First-principles data

compound & system & method & result \\
\hline
Si0.5Ge0.5(100)-(2×1), with one H on each dimer atom, then modified (H replaced by F: 6.5 per nm²) & recoil ejection of SiF3 from the surface, individual trajectory after a 3.594 eV surface-normal kick toward the vacuum on SiF$_{3}$ as a whole, linked to the slab by 1 Si–Ge bond, its Si located 0.98 Å below the uppermost atom, 1.22 nm² cell at 0 K & r2SCAN molecular dynamics & force pulling the SiF$_{3}$ fragment back toward the surface at 20.82 fs 2.02 eV/Å; force pulling the SiF$_{3}$ fragment back toward the surface at 40.43 fs 1.99 eV/Å; force pulling the SiF$_{3}$ fragment back toward the surface at 69.85 fs 1.69 eV/Å; force pulling the SiF$_{3}$ fragment back toward the surface at 112.35 fs 0.77 eV/Å; force pulling the SiF$_{3}$ fragment back toward the surface at 184.27 fs 0.12 eV/Å \\
(100)-oriented Si (2×1 reconstruction, starting termination of one H per dimer atom, subsequent HF uptake of 3.4 nm⁻²) & recoil ejection of SiF3 from the surface, COM kick to SiF$_{3}$ along the outward normal, E$_{recoil}$ = 4.776 eV, 1 Si-Si bond to slab, group's Si at depth 1.08 Å from topmost atom, A$_{cell}$ = 1.18 nm², T = 0 K, one run & r2SCAN molecular dynamics & force pulling the SiF$_{3}$ fragment back toward the surface at 16.3 fs 2.11 eV/Å; force pulling the SiF$_{3}$ fragment back toward the surface at 34.3 fs 2.26 eV/Å; force pulling the SiF$_{3}$ fragment back toward the surface at 55.3 fs 2.08 eV/Å; force pulling the SiF$_{3}$ fragment back toward the surface at 85.3 fs 1.87 eV/Å; force pulling the SiF$_{3}$ fragment back toward the surface at 134.8 fs 0.58 eV/Å \\